{"formula": "tetragonal La5 N1 Sn2 Te1", "sg": "P4/mmm, #123", "xc": "r2SCAN+rVV10", "plasma frequency ω_p [eV]": 2.15, "root-mean-square Fermi velocity [×10⁵ m/s]": 2.55, "resistivity–mean free path product (ρλ) [×10⁻¹⁶ Ω m²]": 28.9, "lowest plasma frequency ω_p [eV]": 1.55, "maximum Drude plasma frequency [eV]": 2.40, "resistivity scaling figure of merit ρλ for the best axis [×10⁻¹⁶ Ω m²]": 24.1}
{"formula": "hexagonal Ca1 Mg14 Zr1", "sg": "P-6m2, #187", "xc": "r2SCAN", "plasma frequency ω_p [eV]": 3.41, "root-mean-square Fermi velocity [×10⁵ m/s]": 4.45, "resistivity–mean free path product (ρλ) [×10⁻¹⁶ Ω m²]": 20.8, "lowest plasma frequency ω_p [eV]": 3.06, "maximum Drude plasma frequency [eV]": 3.57, "resistivity scaling figure of merit ρλ for the best axis [×10⁻¹⁶ Ω m²]": 19.9}
{"formula": "orthorhombic Ba1 Mg1 Pd1", "sg": "Pnma, #62", "xc": "r2SCAN", "plasma frequency ω_p [eV]": 3.14, "root-mean-square Fermi velocity [×10⁵ m/s]": 5.00, "resistivity–mean free path product (ρλ) [×10⁻¹⁶ Ω m²]": 26.6, "lowest plasma frequency ω_p [eV]": 2.84, "maximum Drude plasma frequency [eV]": 3.45, "resistivity scaling figure of merit ρλ for the best axis [×10⁻¹⁶ Ω m²]": 22.0}
{"formula": "hexagonal Al3 Ca3 Pt1 Sn2", "sg": "P-62m, #189", "xc": "r2SCAN", "plasma frequency ω_p [eV]": 3.35, "root-mean-square Fermi velocity [×10⁵ m/s]": 5.82, "resistivity–mean free path product (ρλ) [×10⁻¹⁶ Ω m²]": 27.5, "lowest plasma frequency ω_p [eV]": 3.06, "maximum Drude plasma frequency [eV]": 3.49, "resistivity scaling figure of merit ρλ for the best axis [×10⁻¹⁶ Ω m²]": 26.1}